Simulation summary

DFT (r2SCAN) predicts that the recoil ejection of O from the surface of bare amorphous HfO2 (outermost O atom with 2 O-Hf bonds to the surface, recoil along the outward surface normal, 1.19 nm² cell, 0 K) (remark: a learned potential made the glass) has a mean length of its O-Hf bonds to the surface (before the kick) of 1.98 Å, a Bader charge on the kicked O atom before the kick of -1.25 e and an average net atomic charge (Bader) per Hf atom bonded to it before the recoil is applied of 2.56 e.